DFT results

Formula	Symmetry	System	Method	ΔE_f [eV]
francium platinum telluride Fr2PtTe2	Immm	V_Pt⁰, 35-atom cell, from the pure elements	DFT (r2SCAN)	2.1